First-principles data

Within r²SCAN+rVV10, MgMoTeO₆ (P2₁2₁2) is found to have an energy of formation of -2.05 eV per atom.
Ba₂Sb₂O₅ (Pnma) was studied in r2SCAN meta-GGA, where its energy of formation equals -2.28 eV per atom.
Sr₄AsS₂Cl (I4/mmm) was studied in r²SCAN+rVV10, where its energy of formation equals -2.24 eV per atom.
CsHgPuS₃ (Cmcm) was studied in r²SCAN+rVV10, where its energy of formation equals -1.41 eV per atom.
Within r2SCAN meta-GGA, SrMgPdGe2 (I-4m2) is found to have an energy of formation of -0.64 eV per atom.
Within r²SCAN+rVV10, AcMgSnBr (R3̄m) is found to have an energy of formation of -1.18 eV per atom.
Hf5Mn4Rh (P4/mmm) was studied in r2SCAN meta-GGA, where its energy of formation equals -0.22 eV per atom.
Within r2SCAN meta-GGA, Cu₁₁Al₉ (C2/m) is found to have an energy of formation of -0.23 eV per atom.
Co₆Ge₅ (C2/m) was studied in r2SCAN meta-GGA, where its energy of formation equals -0.01 eV per atom.
Within r²SCAN+U+rVV10, VSbF₂ (C2/m) is found to have an energy of formation of -1.95 eV per atom.
Within r2SCAN meta-GGA, Y₉Mg₅Pt₄ (P4/mmm) is found to have an energy of formation of -0.71 eV per atom.
Fe₅Co (Cmmm) was studied in r2SCAN meta-GGA, where its energy of formation equals -0.09 eV per atom.
La₆AsSe₂S₃ (C2/m) was studied in r²SCAN+rVV10, where its energy of formation equals -2.31 eV per atom.
Within r2SCAN meta-GGA, TiTa2Sn (P4/mmm) is found to have an energy of formation of -0.14 eV per atom.
Within r2SCAN meta-GGA, ThFe2C2 (I4/mmm) is found to have an energy of formation of -0.06 eV per atom.
Sc4FeAu3 (P4/mmm) was studied in r2SCAN meta-GGA, where its energy of formation equals -0.63 eV per atom.
Within r2SCAN meta-GGA, CsAtF₂ (R3̄m) is found to have an energy of formation of -2.04 eV per atom.
Within r2SCAN meta-GGA, Zr₆PdC₄ (Cmcm) is found to have an energy of formation of -0.91 eV per atom.
Within r2SCAN meta-GGA, SrCu₄Al₂ (I4/mcm) is found to have an energy of formation of -0.24 eV per atom.
La₂RuZn (Amm2) was studied in r2SCAN meta-GGA, where its energy of formation equals -0.26 eV per atom.
Within r2SCAN meta-GGA, BaAl₂Sn₂ (Pnma) is found to have an energy of formation of -0.38 eV per atom.
Within r2SCAN meta-GGA, PuRh3C (Pm-3m) is found to have an energy of formation of -0.33 eV per atom.
ScRuZn₄ (F4̄3m) was studied in r2SCAN meta-GGA, where its energy of formation equals -0.36 eV per atom.
Zr₂Ni₃ (Cmce) was studied in r2SCAN meta-GGA, where its energy of formation equals -0.37 eV per atom.
Within r2SCAN meta-GGA, Sc₂Ni₂Sn₃ (Cmcm) is found to have an energy of formation of -0.47 eV per atom.
LiRaVF₆ (C2) was studied in r²SCAN+U, where its energy of formation equals -3.52 eV per atom.
Within r2SCAN meta-GGA, Hf₈FeCo₂ (C2/m) is found to have an energy of formation of -0.08 eV per atom.
Ca₃Y₃Pt₄ (Amm2) was studied in r2SCAN meta-GGA, where its energy of formation equals -1.02 eV per atom.
Ba₂LaNbO₆ (P2₁/c) was studied in r2SCAN meta-GGA, where its energy of formation equals -3.30 eV per atom.
InTi₄S₈ (F4̄3m) was studied in r2SCAN meta-GGA, where its energy of formation equals -1.44 eV per atom.
Pd₃VSe₄ (P4̄3m) was studied in r²SCAN+rVV10, where its energy of formation equals -0.42 eV per atom.
K₂U₃O₈(IO₃)₄ (P1̄) was studied in r2SCAN meta-GGA, where its energy of formation equals -1.79 eV per atom.